Computed values

We ran r²SCAN on Sr3YSn6 (space group R-3c) and found that its mean Bader basin volume V_Bader of Sr is 20.7 Å^3, its mean Bader basin volume V_Bader of Y is 18.8 Å^3 and its mean Bader basin volume V_Bader of Sn is 39.1 Å^3.
When PbZn2(BO3)2 (space group Pccn) is calculated with r²SCAN, the mean Bader basin volume V_Bader of Pb is 27.4 Å^3, the mean Bader basin volume V_Bader of Zn is 10.6 Å^3, the mean Bader basin volume V_Bader of B is 1.6 Å^3 and the mean Bader basin volume V_Bader of O is 15.8 Å^3.
We ran r²SCAN on ErZnAl (space group P63/mmc) and found that its mean Bader basin volume V_Bader of Er is 17.1 Å^3, its mean Bader basin volume V_Bader of Zn is 24.3 Å^3 and its mean Bader basin volume V_Bader of Al is 18.5 Å^3.
We ran r²SCAN on ScTaNi2Pt4 (space group Pmm2) and found that its mean Bader basin volume V_Bader of Sc is 9.1 Å^3, its mean Bader basin volume V_Bader of Ta is 12.1 Å^3, its mean Bader basin volume V_Bader of Ni is 11.5 Å^3 and its mean Bader basin volume V_Bader of Pt is 18.4 Å^3.
When PdAg4Au2 (space group Cmmm) is calculated with r²SCAN, the mean Bader basin volume V_Bader of Pd is 17.0 Å^3, the mean Bader basin volume V_Bader of Ag is 16.3 Å^3 and the mean Bader basin volume V_Bader of Au is 22.0 Å^3.
We ran r²SCAN on Nb3Rh4In (space group Pmma) and found that its mean Bader basin volume V_Bader of Nb is 13.6 Å^3, its mean Bader basin volume V_Bader of Rh is 17.7 Å^3 and its mean Bader basin volume V_Bader of In is 15.3 Å^3.
We ran r²SCAN on AlP (space group P42/mnm) and found that its mean Bader basin volume V_Bader of Al is 6.4 Å^3 and its mean Bader basin volume V_Bader of P is 36.6 Å^3.
We ran r²SCAN on Hf3Fe2Co (space group P4/mmm) and found that its mean Bader basin volume V_Bader of Hf is 14.0 Å^3, its mean Bader basin volume V_Bader of Fe is 17.1 Å^3 and its mean Bader basin volume V_Bader of Co is 17.4 Å^3.
When C22H26N4O4 (space group P-1) is calculated with r2SCAN+rVV10, the mean Bader basin volume V_Bader of C is 9.2 Å^3, the mean Bader basin volume V_Bader of H is 5.9 Å^3, the mean Bader basin volume V_Bader of O is 17.1 Å^3 and the mean Bader basin volume V_Bader of N is 12.7 Å^3.
We ran r²SCAN on Mn2NiAuN (space group P4/mmm) and found that its mean Bader basin volume V_Bader of Mn is 10.0 Å^3, its mean Bader basin volume V_Bader of Ni is 10.9 Å^3, its mean Bader basin volume V_Bader of Au is 21.7 Å^3 and its mean Bader basin volume V_Bader of N is 9.3 Å^3.
We ran r²SCAN on LaRu2GaC (space group Cmcm) and found that its mean Bader basin volume V_Bader of La is 19.9 Å^3, its mean Bader basin volume V_Bader of Ru is 18.5 Å^3, its mean Bader basin volume V_Bader of Ga is 14.7 Å^3 and its mean Bader basin volume V_Bader of C is 12.1 Å^3.
When VAs2 (space group C2/m) is calculated with r²SCAN, the mean Bader basin volume V_Bader of V is 9.8 Å^3 and the mean Bader basin volume V_Bader of As is 19.1 Å^3.
When Cs2PaO4 (space group I4/mmm) is calculated with r²SCAN, the mean Bader basin volume V_Bader of Cs is 34.7 Å^3, the mean Bader basin volume V_Bader of Pa is 15.3 Å^3 and the mean Bader basin volume V_Bader of O is 16.2 Å^3.
We ran r2SCAN+rVV10 on CdThI6 (space group P-31m) and found that its mean Bader basin volume V_Bader of Cd is 18.6 Å^3, its mean Bader basin volume V_Bader of Th is 22.7 Å^3 and its mean Bader basin volume V_Bader of I is 49.6 Å^3.
When TlU(PO4)2 (space group P-3m1) is calculated with r2SCAN+U, the mean Bader basin volume V_Bader of Tl is 32.3 Å^3, the mean Bader basin volume V_Bader of U is 15.5 Å^3, the mean Bader basin volume V_Bader of P is 3.0 Å^3 and the mean Bader basin volume V_Bader of O is 17.7 Å^3.
When Zr2IrGa2 (space group P4/mbm) is calculated with r²SCAN, the mean Bader basin volume V_Bader of Zr is 14.5 Å^3, the mean Bader basin volume V_Bader of Ir is 25.1 Å^3 and the mean Bader basin volume V_Bader of Ga is 16.7 Å^3.